Calculated properties

## LiNbO₂ (P6₃/mmc, no. 194)
r²SCAN+rVV10 results
computed band gap: 1.83 eV

## BaMnNiP₂ (I4̄m2, no. 119)
HSE06 results
computed band gap: 0.00 eV

## Sc₅HfN₄, (100) slab, about 13 Å thick (on the ordered crystal's own axes), with Al for the outermost Sc
LDA results
computed band gap: 0.00 eV

## Fe₅CoPt₄ (Pmmm, no. 47)
vdW-DF2 results
computed band gap: 0.00 eV